Calculated properties

Calculations on trigonal LuYCe2O6 (P3m1, #156) with DFT (PBEsol) yield a lattice constant a of 3.697 Å, a c-axis length of 11.68 Å, a calculated density of 7.687 g/cm³ and a mean nearest-neighbour distance of 2.271 Å.
With DFT (PBE), we obtain for Y2TaNbO8 (C2) a lattice constant a of 7.069 Å, a length of lattice vector b of 11.08 Å, a c-axis length of 5.106 Å, a calculated density of 6.391 g/cm³, a mean nearest-neighbour distance of 1.968 Å and a conventional unit cell angle β of 131.1 deg.
Calculations on Cu2AsBr (P3m1) with DFT (PBEsol) yield a lattice constant a of 3.553 Å, a c-axis length of 7.255 Å, a calculated density of 5.902 g/cm³, a mean nearest-neighbour distance of 2.326 Å, a minimum first-shell coordination distance d_min of Cu of 2.249 Å and a maximum distance from Cu to its first-shell neighbors of 2.471 Å.
With r²SCAN+D3(BJ), we obtain for monoclinic Sn2Ti2S5Se3 (Pm, #6) (-0.8% axial strain in the [100] direction) a lattice constant a of 6.309 Å, a length of lattice vector b of 3.588 Å, a c-axis length of 11.89 Å, a calculated density of 4.506 g/cm³, a mean nearest-neighbour distance of 2.501 Å and a minimum first-shell coordination distance d_min of Sn of 2.540 Å.
Calculations on trigonal TaSi4C3Ge2 (P3m1, #156) (at 0.5 GPa) with rVV10 yield a lattice constant a of 3.057 Å, a c-axis length of 18.07 Å, a calculated density of 5.387 g/cm³, a mean nearest-neighbour distance of 2.099 Å, a minimum first-shell coordination distance d_min of Ta of 2.124 Å and a maximum distance from Ta to its first-shell neighbors of 2.124 Å.
With DFT (PBEsol), we obtain for hcp platinum a lattice constant a of 2.728 Å, a c-axis length of 4.692 Å, a calculated density of 21.43 g/cm³, a mean nearest-neighbour distance of 2.728 Å, a minimum first-shell coordination distance d_min of Pt of 2.728 Å and a maximum distance from Pt to its first-shell neighbors of 2.826 Å. Measurements on Pt (Fm-3m) find a density of 21.44 g/cm³ (polycrystal, tube).
With DFT (PBE), we obtain for monoclinic Ag4GeCS6 (Cm, #8) a lattice constant a of 7.005 Å, a length of lattice vector b of 11.81 Å, a c-axis length of 7.047 Å, a calculated density of 4.042 g/cm³, a mean nearest-neighbour distance of 2.134 Å and a conventional unit cell angle β of 93.55 deg.
Calculations on Ba2PbTi3O9 (P4/mmm) (at 5 GPa) with DFT (r2SCAN) yield a lattice constant a of 3.946 Å, a c-axis length of 11.82 Å, a calculated density of 6.939 g/cm³, a mean nearest-neighbour distance of 2.129 Å and a mean distance between the titanium site and the 6 closest atoms of 1.972 Å.
Calculations on monoclinic TaNb2TiO8 (Pm, #6) (+3.6% (010) biaxial strain) with DFT (PBE) yield a lattice constant a of 5.036 Å, a length of lattice vector b of 2.914 Å, a c-axis length of 10.10 Å, a calculated density of 6.082 g/cm³, a mean nearest-neighbour distance of 1.982 Å and a minimum first-shell coordination distance d_min of O of 1.905 Å.
With DFT (PBEsol), we obtain for orthorhombic Ni2PtFe (Pmma, #51) a lattice constant a of 5.236 Å, a length of lattice vector b of 3.543 Å, a c-axis length of 5.161 Å, a calculated density of 12.78 g/cm³, a mean nearest-neighbour distance of 2.466 Å and a minimum first-shell coordination distance d_min of Pt of 2.581 Å.
With DFT (r2SCAN), we obtain for Ga8P3As5 (Amm2) a lattice constant a of 3.948 Å, a length of lattice vector b of 15.79 Å, a c-axis length of 11.17 Å, a calculated density of 4.891 g/cm³ and a mean nearest-neighbour distance of 2.397 Å.
With DFT (PBEsol), we obtain for PbSi7C4Ge4 (P3m1) (at 5 GPa) a lattice constant a of 3.003 Å, a c-axis length of 29.82 Å, a calculated density of 5.292 g/cm³, a mean nearest-neighbour distance of 2.091 Å, a minimum first-shell coordination distance d_min of Pb of 3.003 Å and a maximum distance from Pb to its first-shell neighbors of 3.223 Å.
Calculations on orthorhombic SnCuAg2 (Pmm2, #25) (+2% (010) biaxial strain) with DFT (PBE) yield a lattice constant a of 4.812 Å, a length of lattice vector b of 5.871 Å, a c-axis length of 5.175 Å, a calculated density of 9.040 g/cm³, a mean nearest-neighbour distance of 2.890 Å and a minimum first-shell coordination distance d_min of Ag of 2.873 Å.
With PBE+U, we obtain for GdEu2Ni7B2 (P63/mmc) a lattice constant a of 5.151 Å and a c-axis length of 14.63 Å.
With DFT (PBEsol), we obtain for In2PAs (Pm) (Pm order with 44% unlike pairs) a lattice constant a of 7.309 Å, a length of lattice vector b of 4.225 Å, a c-axis length of 10.34 Å, a calculated density of 5.232 g/cm³, a mean nearest-neighbour distance of 2.569 Å and a conventional unit cell angle β of 90.06 deg.
Calculations on monoclinic InTi2CN2 (Cm, #8) (-1% axial strain in the [100] direction) with DFT (PBE) yield a lattice constant a of 13.65 Å, a length of lattice vector b of 3.135 Å, a c-axis length of 6.377 Å, a calculated density of 6.273 g/cm³, a mean nearest-neighbour distance of 2.125 Å and a minimum first-shell coordination distance d_min of C of 2.092 Å.
With PBE+D3(BJ), we obtain for trigonal ordered WS1.25Se0.75 (P3m1, #156) a lattice constant a of 3.198 Å, a c-axis length of 24.74 Å, a calculated density of 8.581 g/cm³, a mean nearest-neighbour distance of 2.441 Å, a minimum first-shell coordination distance d_min of Se of 2.526 Å and a maximum distance from Se to its first-shell neighbors of 2.527 Å.
Calculations on cubic potassium tantalum oxide with DFT (PBE) yield a lattice constant a of 4.019 Å, a calculated density of 6.855 g/cm³ and a mean nearest-neighbour distance of 2.176 Å. In experiments on it, a = 3.99 Å (cubic perovskite, 298 K) and the density is 7.012 g/cm³ (cubic perovskite).
Calculations on L12 Fe3Pt (Pm-3m) with DFT (PBE) yield a lattice constant a of 3.737 Å, a calculated density of 11.54 g/cm³ and a mean nearest-neighbour distance of 2.642 Å. In the lab, it shows a = 3.73 Å (L1_2, ordered, below 850 C).
Calculations on MgCdTe2 (P3m1) (+1.5% biaxial strain in the (0001) plane) with DFT (PBEsol) yield a lattice constant a of 4.644 Å, a c-axis length of 7.369 Å, a calculated density of 4.728 g/cm³, a mean nearest-neighbour distance of 2.808 Å, a minimum first-shell coordination distance d_min of Mg of 2.802 Å and a maximum distance from Mg to its first-shell neighbors of 2.807 Å.
With PBE+D3(BJ), we obtain for rhombohedral BiSbTe3 (R3m, #160) (-1.5% (0001) biaxial strain) a lattice constant a of 4.265 Å, a c-axis length of 30.56 Å, a calculated density of 7.383 g/cm³, a mean nearest-neighbour distance of 3.049 Å, a minimum first-shell coordination distance d_min of Bi of 3.051 Å and a maximum distance from Bi to its first-shell neighbors of 3.223 Å.
Calculations on monoclinic B5NP4 (Cm, #8) with DFT (PBEsol) yield a lattice constant a of 10.20 Å, a length of lattice vector b of 3.086 Å, a c-axis length of 7.544 Å, a calculated density of 3.086 g/cm³, a mean nearest-neighbour distance of 1.809 Å and a conventional unit cell angle β of 119.5 deg.
With r²SCAN+rVV10, we obtain for trigonal ordered Sn1.5Si0.5C (P3m1, #156) a lattice constant a of 3.251 Å, a c-axis length of 12.29 Å, a calculated density of 6.027 g/cm³, a mean nearest-neighbour distance of 2.124 Å, a minimum first-shell coordination distance d_min of C of 1.485 Å and a maximum distance from C to its first-shell neighbors of 1.485 Å.
Calculations on tetragonal In3Te2S (I4/mmm, #139) (at 1.5 GPa) with DFT (r2SCAN) yield a lattice constant a of 4.273 Å, a c-axis length of 17.80 Å, a calculated density of 6.454 g/cm³, a mean nearest-neighbour distance of 2.847 Å, a minimum first-shell coordination distance d_min of Te of 2.991 Å and a maximum distance from Te to its first-shell neighbors of 3.205 Å.